[PBEsol] Mg5VRh6 (Cmmm), (010) surface, 6.5 Å film: work function = 4.2 eV
[PBEsol] Al3BNP3 (010) (Cm), 3.5 Å slab: surface energy = 0.5 J/m2
[HSE06] SrRu2SiP (I4mm), (100) surface, 4.1 Å film: calculated band gap = 0.0 eV
[PBEsol] AuC2SbTi4 (11-20) (P-6m2), 6.2 Å slab: density of states within about 0.2 eV of the Fermi level = 0.698 states/eV per atom
[PET-OMAD-S (machine-learned potential)] CCuKSi (P4mm): energy of mixing from KCuC2 and KCuSi2 in the P4/mmm structure = 200.4 meV/atom
[PET-OMat-S (machine-learned potential)] monoclinic HfO2, Rh_Hf, sublattice concentration 1/8: substitution energy = 9.8 eV
[PBEsol] δ-NW, Sr_W, sublattice concentration 1/18: substitution energy = -0.2 eV
[PET-OMAD-S (machine-learned potential)] Pb3SnS4 (Pmm2), neutral Sn interstitial, 32-atom cell, from the pure elements: formation energy = 2.2 eV
[HSEsol] Ni3Pt (100) (I4/mmm), 9.0 Å slab: calculated band gap = 0.0 eV
[HSE06] HfN4U3 (Pm-3m) (remark: doubtful): formation energy = -1.6 eV/atom
[BEEF-vdW] CuO6PoRa2 (Fm-3m), Sb_Po, sublattice concentration 1/4 (remark: doubtful: it includes the strain energy of another functional's geometry): substitution energy = -1.4 eV
[PBEsol] IrCo (P-3m1), (10-11) surface, 6.6 Å film: surface energy = 3.1 J/m2
[HSE06] Se4Ti5 (110) (I4/m), 20.3 Å slab: calculated band gap = 0.0 eV
[HISS] CsHg2GaSe4, (001) film, about 9 Å thick (on the ordered crystal's own axes): calculated band gap = 3.0 eV
[SG4] Br6LaRbTl2 (R3), Cs_Rb, sublattice concentration 1/4: substitution energy = -0.1 eV
[LDA] YFe4P10Se2 (P1), far pair (remark: doubtful: it includes the strain energy of another functional's geometry): interaction energy of the pair (negative for attraction) = 0.844 eV
[r2SCAN] Ge4S6SeTe, 2D slab: mean distance to the nearest neighbour = 2.434 Å, height between the outermost atoms = 3.510 Å, lattice constant a = 3.425 Å, lattice constant b = 12.27 Å, mean distance from Se to its 3 nearest neighbours = 2.528 Å, mean distance from Te to its 3 nearest neighbours = 2.856 Å
[PBEsol] Ga3PtSn2Y3 (10-10) (P-62m), 18.8 Å slab: surface energy = 0.8 J/m2
[PBEsol+SOC] alpha-PbO2-type O2Sn, Au_Sn, sublattice concentration 1/8: net spin moment of the cell = 0.987 μB, largest spin moment on one atom = 0.384 μB, largest orbital moment on one atom, in size = 0.176 μB
[HSE06] ordered AuBr0.5I0.5, 2D slab (remark: doubtful): electron affinity = 2.5 eV
[LDA] S2TeZn3 (Cmc21) (remark: doubtful: it includes the strain energy of another functional's geometry): formation energy = -0.6 eV/atom
[r²SCAN+rVV10] α-OSn (P4/nmm), Pd_Sn, sublattice concentration 1/16: density of states within about 0.4 eV of the Fermi level = 0.029 states/eV per atom
[rigid-ion Morse (force field)] anticotunnite Li2O (010), 4.6 Å slab: surface energy = 1.0 J/m2
[rMS-RPBEl] Al6Co2Ni3Ru (I4mm), V_Al[0] (site 2 of 3), 24 atoms per supercell, pure elements as reference (remark: doubtful: it includes the strain energy of another functional's geometry): formation energy = 3.2 eV